Computed values

MACE-MPA-0 (machine-learned potential) run on CuRh₃Fe₂(101̄0) surface in P3̄m1, 7.2 Å thick film finished: surface energy = 1.98 J/m2